DFT results

InGaZnO4 in the amorphous phase, O atom (of a hydroxyl; neighbours Ga at 1.87 Å (which has 4 O), Zn at 2.09 Å (4 O), Zn at 2.09 Å (4 O); H at 1.000 Å; 1.0 Å from the defect) at interstitial H (charge +1; as a hydroxyl; nearest metals Ga at 2.5 Å, Zn at 2.5 Å, Zn at 2.5 Å, Zn at 2.6 Å and Ga at 3.0 Å)
functional: HSE06 on r²SCAN geometries
remark: such values missed their lab check; a learned potential made the glass
¹⁷O C_Q: -5.02 MHz
asymmetry parameter of the nuclear quadrupole interaction: 0.30